According to r2SCAN+SOC, the (110) surface plane of TaAu<sub>5</sub> [P4/mmm, No. 123] (slab thickness = 4.1 Å) has a density of electronic states g(E) within roughly 0.2 eV on either side of the Fermi level of 0.551 states/eV per atom.

According to HSE12s, a (100)-cut slab of Sc<sub>4</sub>TiAs<sub>5</sub> (~8 Å slab cut parallel to {310} of the cubic parent structure, with Lu occupying the outermost Sc sites) has a work function φ of 3.85 eV.

According to SevenNet-0 (machine-learned potential), lutetium incorporated on the magnesium sublattice in wurtzite-stannite MgCu<sub>2</sub>SiS<sub>4</sub> (1 in every 4 substituted) has a substitution energy E<sub>sub</sub> of -1.02 eV.

According to WC, the neutral palladium self-interstitial in NaPdPS<sub>4</sub> [Fmmm, No. 69] (28-atom host supercell) has a calculated largest gap near E<sub>F</sub> of 1.018 eV and a calculated energy gap between occupied and unoccupied states of 0.102 eV.

According to PBEsol, lutetium oxyselenide (Lu<sub>2</sub>O<sub>2</sub>Se) [P6<sub>3</sub>/mmc, No. 194] has an elastic stiffness c13 of 78.27 GPa, an elastic stiffness c33 of 227.1 GPa, an elastic stiffness c44 of 78.68 GPa, a VRH Poisson's ratio of 0.273, a longitudinal sound speed in the polycrystalline material of 4.768 km s⁻¹ and a transverse sound velocity v<sub>t</sub> of the polycrystalline aggregate of 2.664 km s⁻¹.

According to PBEsol, the (010) surface plane of RhSbO<sub>4</sub> [P2<sub>1</sub>/c, No. 14] (slab thickness = 6.9 Å) has an electron affinity χ of 6.04 eV.

At the r2SCAN+D3(BJ)-ATM level, the (101) surface plane of anatase (titanium dioxide) (slab thickness = 7.0 Å) shows an electron affinity χ of 4.73 eV. As measured, TiO2 (anatase, I41/amd) has an electron affinity of 4.1 eV (conduction band minimum relative to vacuum).

According to r2SCAN, Y<sub>2</sub>Pd<sub>5</sub>Ag [I4/mmm, No. 139] has a density of electronic states g(E) within roughly 0.4 eV on either side of the Fermi level of 0.166 states/eV per atom.